- diamond cubic silicon (space group Fd-3m), C interstitial (C<sub>i</sub>), charge +1, spin 1/2, about C2v symmetry, nucleus: Si with 1 C at 1.85 Å and 3 Si at 2.34 to 2.45 Å, 1.85 Å from the atom with the most spin, mean of 2 alike: DD-PBE0 on HSE06 geometries (remark: the isotropic part lacks core polarization) Fermi-contact hyperfine coupling a for silicon-29 24.1 MHz, silicon-29 dipolar hyperfine coupling constant (A∥ − A<sub>iso</sub>)/2 0.58 MHz